Simulation summary

m-ZrO2 (111) slab in vacuum (P21/c, 2 cation layers), 4 O per face in a 49 Å² surface unit cell, each replaced with 2 F by r²SCAN+rVV10 (remark: the same calculation in HSE06 missed its lab check; the k-mesh can miss a band edge) -> bulk-referenced ionization potential (average of the two surfaces) 10.02 eV
freestanding (001)-oriented Hf0.5Zr0.5O2 thin film 2 cation layers thick, cut from the ferroelectric orthorhombic Pca2_1 phase, bulk Ps along c, interleaved Hf and Zr atomic layers, nothing adsorbed, faces named from the direction of Ps as cut by r²SCAN+rVV10 (remark: not checked against measurements; the film left that phase as it relaxed, and what it became depends on the search; the k-mesh can miss a band edge) -> ionization potential E_vac − E_VBM at the positively polarized surface 7.51 eV, ionization energy of the negative polar surface 7.51 eV, electron affinity χ of the positively poled surface 2.92 eV, depth of the conduction band minimum below the vacuum level of the negative polar face 2.92 eV, computed band gap (counting any surface states) 4.59 eV
unsupported (11-20) slab of corundum-type α-Al2O3 (space group R-3c) containing 6 cation layers, planes indexed using lattice constants 4.8, 4.8, 13.0 Å, after adsorption of 4 HF on each face of the 36 Å² cell by one-shot HSE06 on r²SCAN+rVV10 orbitals and geometries (remark: not checked against measurements; some molecules are loosely bound and turn easily; sensitive to the arrangement of H; the k-mesh can miss a band edge) -> VBM depth below the mean vacuum level of the two faces 8.89 eV, mean electron affinity of the two faces 1.08 eV, computed band gap (counting any surface states) 7.80 eV
freestanding (100)-oriented HfO2 thin film 2 cation layers thick, cut from the ferroelectric orthorhombic Pca2_1 phase, P ∥ c, 2 × (O → 2 F) per face, 25 Å² cell by HSE06 on r²SCAN+rVV10 geometries (remark: not checked against measurements; the k-mesh can miss a band edge) -> VBM depth below the mean vacuum level of the two faces 10.73 eV, mean electron affinity of the two faces 3.96 eV, computed band gap (counting any surface states) 6.77 eV